Simulation summary

Within PBEsol on r2SCAN+rVV10 geometries, a polar o-phase (Pca21) ZrO$_2$ (011) film with 8 layers of metal ions and vacuum on both sides (polar c axis, coverage of 3 HCl per 38 Å² on each face) (remark: not checked against measurements; includes the effect of the field from its faces' net charge; the bare film is only metastable; it may have no barrier to the lower form; only metastable) is found to have a mean HCl uptake energy per molecule, relative to the adsorbate-free film (negative if downhill) of -1.357 eV. Within r2SCAN on r2SCAN+rVV10 geometries, a polar o-phase (Pca21) HfO$_2$ (101) film with 8 layers of metal ions and vacuum on both sides (P$_s$ along c, 1 × (NH$_2$⁻ on the + face, H⁺ on the − face) adsorbed per cell of area 36 Å²) (remark: not checked against measurements; the bare film is only metastable) is found to have a ΔE per surface charge pair added by NH$_3$ uptake, vs. the bare slab (negative if favorable) of -2.756 eV. Within r2SCAN+rVV10, a polar o-phase (Pca21) Hf$_{0.5}$Zr$_{0.5}$O$_2$ (010) film with 6 layers of metal ions and vacuum on both sides (P ∥ c, Hf/Zr ordered in alternate planes, both faces terminated by 1 × (2 N for 3 O) per 27 Å² cell) (remark: not checked against measurements; the bare film is only metastable) is found to have a ΔE per 3 O → 2 N substitution (vs. bare film, NH$_3$ in, H$_2$O out, negative if favorable) of 5.133 eV and a change in ionization potential relative to the bare film (from the bulk VBM, averaged over both surfaces) of -0.99 eV.